Computed values

K6AsBi (space group No. 187), (11-20) surface plane, slab thickness = 5.9 Å
functional: HSE06
CBM depth below vacuum: 1.69 eV

hafnium zirconium vanadium nitride (Hf3Zr2VN6) (space group No. 99), neutral vacancy on the nitrogen sublattice (v_N) (site 4 of 6), 48-atom simulation cell
functional: r2SCAN
remark: not the ground state
DOS near E_F (about ±0.4 eV): 0.344 states/eV per atom
degree of spin polarisation around E_F: 16.70 %
largest local magnetic moment (spin contribution): 1.951 μB

Ba-Ag-Ga compound Ba4Ag3Ga (space group No. 25), neutral vacancy on the barium sublattice (VBa) (next to 5 Ag and 2 Ga), 32-atom simulation cell
functional: r2SCAN
DOS near E_F (about ±0.4 eV): 0.778 states/eV per atom

Mg-Rh-Zn compound MgRh2Zn (space group No. 123)
functional: optPBE-vdW
DOS near E_F (about ±0.4 eV): 0.818 states/eV per atom

Cr3Ni3C2N2 (space group No. 8)
functional: LDA
net magnetic moment μ: 0.00 μB/atom

actinium yttrium thallium selenide (AcYTl2Se4) (space group No. 10), neutral antisite yttrium on the thallium sublattice (YTl) (site 1 of 2), 32-atom simulation cell
functional: PBEsol
net magnetic moment of the simulation cell (spin only): 0.017 μB
largest local magnetic moment (spin contribution): 0.002 μB

rock-salt aluminum nitride, substitutional chromium on the aluminum site (CrAl), 1 of 27 replaced
functional: HSE06
remark: doubtful: it includes the strain energy of another functional's geometry
substitution energy E_sub: 1.24 eV

HfZrSe3Te (space group No. 12), freestanding sheet, 2-layer-thick film
functional: rVV10
remark: doubtful: differences from other cells or methods may come from unequal k-meshes, smearings or other settings
cleaving energy: 0.43 J/m2

B20 PdAl, substitutional tin on the aluminum site (SnAl), 1 of 16 replaced
functional: PBEsol
DOS near E_F (about ±0.4 eV): 0.219 states/eV per atom

Ta-Nb-Sn compound TaNbSn (space group No. 107)
functional: r2SCAN+SOC
volume: 19.0 Å3/atom

Sc-Ir-Ga compound ScIrGa (space group No. 62)
functional: vdW-DF3-opt1
DOS near E_F (about ±0.4 eV): 0.542 states/eV per atom

Ca2Ge3O8 (space group C2/m), (110) surface, 15.4 Å film
functional: r2SCAN
CBM depth below vacuum: 3.28 eV

hafnium zirconium nitride (HfZr3N2) (space group No. 164), neutral zirconium self-interstitial (Zr_i), 36-atom simulation cell
functional: r2SCAN+SOC
DOS near E_F (about ±0.4 eV): 0.595 states/eV per atom

CuIrGeS4 (space group No. 74)
functional: LDA
theoretical maximum gap around the Fermi energy: 0.560 eV
theoretical ε(lowest unoccupied) − ε(highest occupied): 0.560 eV

potassium titanium ruthenium oxide (K2TiRuO6) (space group No. 225), neutral vacancy on the potassium sublattice (VK), relative to the pure elements, supercell of 40 atoms
functional: r2SCAN+rVV10
defect formation enthalpy ΔH_f: 4.46 eV

zirconium sulfide (Zr2S) (space group No. 164), substitutional selenium on the sulfur site (SeS), 1 of 9 replaced
functional: r2SCAN+SOC
remark: doubtful: it includes the strain energy of another functional's geometry
substitution energy E_sub: 1.03 eV